Calculated properties

Within rev-vdW-DF2, Ir(cyclo[CCH2CH2CHCHCH2CH2CH])(EtCp) adsorbed on Ir(111) is found to have a shortest adsorbate-surface Ir-Ir bond length of 2.55 Å, a minimum bond length from adsorbed-species carbon to surface iridium of 2.03 Å, a maximum C–C bond distance in the adsorbate of 1.55 Å and a longest intra-adsorbate Ir-C bond length of 2.22 Å. Within rev-vdW-DF2, IrF5 adsorbed on Si-terminated IrSi(011) (axes b < a < c) (remark: some starts fell apart, so it may be short-lived) is found to have a shortest adsorbate-surface Ir-Ir bond length of 2.67 Å, a minimum bond length from adsorbed-species iridium to surface silicon of 2.86 Å, a minimum bond length from adsorbed-species fluorine to surface silicon of 1.71 Å and a longest intra-adsorbate Ir-F bond length of 2.18 Å. Within rev-vdW-DF2, Ir(acac)2 adsorbed on Al/Ir-terminated IrAl(110) (acac: acetylacetonate) is found to have a shortest adsorbate-surface Ir-Ir bond length of 2.52 Å, a minimum bond length from adsorbed-species oxygen to surface aluminum of 1.78 Å, a minimum bond length from adsorbed-species carbon to surface iridium of 2.19 Å, a minimum bond length from adsorbed-species carbon to surface aluminum of 2.54 Å, an Ir–C bond length in the adsorbate of 2.05 Å and a maximum C–C bond distance in the adsorbate of 1.54 Å.